According to r2SCAN, Ir-193 Mossbauer data on tetragonal barium ruthenium iridium phosphide BaRuIrP2 [I-4m2] has an Ir Mössbauer isomer shift with respect to iridium metal of -0.28 mm/s.